Calculated properties

HSE06 predicts that a (001) slab of orthorhombic Mo2Nb2Zr in Cmcm (t_film = 7.0 Å) has a DOS within ~0.2 eV of EF of 0.871 states/eV per atom.
SOGGA predicts that a germanium atom occupying a silicon lattice site (Ge_{Si}) (site 3 of 3) in orthorhombic InPt3La2Si4 in C222 (1/12 substitution) has a DOS within ~0.4 eV of EF of 0.306 states/eV per atom.
DD-PBE0 gives a cadmium atom occupying an indium lattice site (Cd_{In}) in hexagonal GaInSeTe in P63mc (1/8 substitution) a theoretical widest band gap in the vicinity of the Fermi level of 0.595 eV and a theoretical ε(lowest unoccupied) − ε(highest occupied) of 0.000 eV.
PET-OMat-S (machine-learned potential) gives a (100) slab of CrB-type niobium monoboride in Cmcm (t_film = 9.8 Å) an E_surf of 3.45 J/m².
PBEsol predicts that a (001) slab of orthorhombic CrW in Imma (t_film = 8.5 Å) has a DOS within ~0.2 eV of EF of 0.976 states/eV per atom.
HSE06 predicts that a (010)-oriented film of Li2KSb (thickness ≈ 14 Å, indices referred to the ordered cell, Na substituted for the outermost Li) has a theoretical minimum direct band gap of 0.891 eV.
LDA predicts that a Bi-for-Al substitution in NiAs-type aluminum arsenide (1 in 18) (remark: doubtful) has a DOS within ~0.4 eV of EF of 0.240 states/eV per atom.
LDA gives a (100) slab of tetragonal Rh3Ir in I4/mmm (t_film = 5.7 Å) a DOS within ~0.2 eV of EF of 1.430 states/eV per atom.
r2SCAN predicts that a (11-20) slab of hexagonal VTi2C in P63/mmc (t_film = 7.3 Å) has an average nearest-neighbor distance ⟨dNN⟩ of 2.108 angstrom, a geometric slab thickness excluding atomic radii of 6.026 angstrom and a closest atom–atom distance of 2.000 angstrom.
LDA predicts that Ge substituting for Al (site 1 of 2) in AlH3 in Cmcm (1 in 18) (remark: doubtful: it includes the strain energy of another functional's geometry) has a substitution energy E_sub of 2.56 eV.
Stillinger-Weber (force field) gives the (010) surface of Cd3Zn2S3Te2 in Cm (8.3 Å film) an E_surf of 0.79 J/m².
PBEsol predicts that monoclinic ZnCsAs in C2/m has an incompressibility of 21 GPa.
HSE06 predicts that tetragonal MoW2ZrN2 in P4mm has a ΔHf of -0.10 eV/atom.
rMS-RPBEl predicts that a two-dimensional (2D) nanosheet of CdI2-type silicon disulfide in P-3m1 (1-layer) has an electron affinity of 4.60 eV.
r2SCAN gives a (11-20) slab of rhombohedral CuPt3 in R-3m (t_film = 6.8 Å) an E_surf of 2.10 J/m².
r²SCAN+D3(BJ) gives a neutral Te vacancy (site 1 of 4) in Hf3TiSe4Te4 in P3m1 (36-atom cell) an avg. 1NN radial relaxation around the defect (+ outward, − inward) of 0.307 angstrom and a largest atomic shift in the host crystal of 0.373 angstrom.
LDA gives MnCoCdSi in P4mm (remark: doubtful: it includes the strain energy of another functional's geometry) a ΔHf of -0.16 eV/atom.
r²SCAN+D3(BJ) predicts that a two-dimensional (2D) nanosheet of monoclinic BiInS in C2/m (1-layer) has an energy of cleavage of 0.35 J/m².
PBEsol gives an arsenic atom occupying a nitrogen lattice site (As_{N}) in orthorhombic GaZnNO in Pca21 (1/8 substitution) a substitution energy E_sub of 2.35 eV.
optPBE-vdW gives a (100) slab of tetragonal VTlCs2Se4 in I-42m (t_film = 12.7 Å) an electron affinity of 3.96 eV.
PBEsol gives Zn substituting for Cu in RuCu2Al6 in P-3m1 (1 in 8) a DOS within ~0.4 eV of EF of 0.375 states/eV per atom.
mTASK predicts that a (10-10) slab of hexagonal titanium orthosilicate in P63mc (t_film = 4.8 Å) has an ionization energy of 6.46 eV.
rVV10 gives a sheet of ThOHCl in R-3m (3 layers) an electron affinity of 4.15 eV.
LDA predicts that Al substituting for Pt (site 1 of 2) in a sheet of HfTiPt2Se8 (1 in 4) (remark: doubtful) has a workfunction of 5.72 eV.